Computed values

Task: estimate the DFT (r2SCAN) result for H_i near the Si3N4/GaN interfaces (polar faces of GaN) (in the GaN layer, 3.7 Å from its Ga-polar (0001) boundary with Si3N4 (interface 1), +1 state bonded to 1 N, -1 state to 2 Ga) (remark: one site in one model; shallow levels aren't counted; its depth differs with its charge).
Answer: equilibrium trap charge state with the Fermi level at Ev of GaN 1 e and equilibrium charge state with EF at the conduction band edge of GaN -1 e